First-principles data

When the etch step (*O)3SiF + HCl(g) → (*O)2SiClF + *OH (HCl breaking the Si-O back bond) on a-SiO2 (4.1 F/nm²) (at the Si atom initially bonded to one F (1.56 Å) and three O (1.61, 1.62, 1.64 Å), 1.64 Å bond cleaved, 1.45 nm² surface cell) is calculated with transition-state theory on HSE06-D3(BJ)//r2SCAN+rVV10 with a CCSD(T) cluster correction (remark: r2SCAN+rVV10 missed its lab check on barriers; one patch of a glass that a learned potential made; one site of one small amorphous model; the surface is metastable, as it has a lower form), the log₁₀[r(1 Torr, 25 °C)/s⁻¹] for reaction from the gas phase (r per free site) is -22.9, the log₁₀[r(1 Torr, 250 °C)/s⁻¹] for reaction from the gas phase (r per free site) is -12.1, the log₁₀[r(1 Torr, 600 °C)/s⁻¹] for reaction from the gas phase (r per free site) is -6.3, the log10 of the elementary-step rate constant in s⁻¹ from the adsorbed state at T = 25 °C is -18.4, the log10 of the elementary-step rate constant in s⁻¹ from the adsorbed state at T = 250 °C is -5.8 and the log10 of the elementary-step rate constant in s⁻¹ from the adsorbed state at T = 600 °C is 0.8. When the reaction GeH3SiH3(g) → GeH2SiH3* + H* (dissociative adsorption) at two bonded surface atoms (bare Ge and bare Ge) on otherwise H-passivated Ge(110) surface (surface supercell of 1.36 nm²) is calculated with transition-state theory on RPBE//r2SCAN+rVV10 (remark: r2SCAN+rVV10 missed its lab check on barriers), the log10 of the gas-surface reaction rate in s⁻¹ per free site at a reactant gas pressure of 1 Torr and 300 °C is -7.4, the log10 of the gas-surface reaction rate in s⁻¹ per free site at a reactant gas pressure of 1 Torr and 400 °C is -6.1 and the log10 of the gas-surface reaction rate in s⁻¹ per free site at a reactant gas pressure of 1 Torr and 500 °C is -5.1.